Crystal & Space group & Case & Functional & Remark & Isotropic component of the ⁹¹Zr hyperfine tensor [MHz] \\
\hline
monoclinic ZrO2 & P21/c & Mg on Zr's site, charge -1, spin 1/2, about C1 symmetry, nucleus: Zr with 7 O at 2.05 to 2.25 Å, 2.25 Å from the atom with the most spin & DD-PBE0 on HSE06 geometries & this charge is never the stable one; the isotropic part is numerically unsure by about 3 MHz; the isotropic part lacks core polarization & 9.25 \\